First-principles data

We ran PBEsol on HSE06 geometries on Mo replacing In (MoIn) in bixbyite In₂O₃ (charge +2, spin 1/2, on the In site with 6 O at a mean 2.19 Å, about C2 symmetry, nucleus: In with 6 O at 2.10 to 2.30 Å, 3.87 Å from the atom with the most spin, mean of 2 alike) (remark: the isotropic part lacks core polarization) and found that its isotropic ¹¹⁵In hyperfine coupling a is 76.5 MHz and its axial ¹¹⁵In hyperfine coupling b (A∥ = a + 2b) is 0.89 MHz.